Calculated properties

Formula  Space group  System  Functional  Remark  Result
Ta2NbOs  Fm-3m  -  r2SCAN meta-GGA  -  magnetic moment 0.00 μB per atom
(111) InSn3Te4 surface  P4/mmm  -  r2SCAN meta-GGA  -  work function Φ 4.31 eV
La3Co2Sn7  Cmmm  -  r2SCAN meta-GGA  -  modulus of elasticity in shear 40 GPa; Young's modulus E 102 GPa
Cd2ZnSe3  Cmc21  -  r2SCAN meta-GGA  -  modulus of elasticity in shear 19 GPa; Young's modulus E 50 GPa
ErPtSi  Pnma  -  r2SCAN meta-GGA  4f moments left out  magnetic moment 0.00 μB per atom
CaZrAs2  R-3m  -  r2SCAN meta-GGA  -  crystallographic density Dx 5.06 g/cc; E_hull (compound itself excluded from the hull) -98 meV atom⁻¹; Fermi-level density of states 0.12 per eV per atom
SrPd2As2  I4/mmm  (103) surface  r2SCAN meta-GGA  -  surface energy γ 0.62 J m-2
Nb5Te  Cmmm  -  derived from r²SCAN and from the RPA on the volume (on r²SCAN's orbitals)  -  RPA-induced shrinkage 0.9 %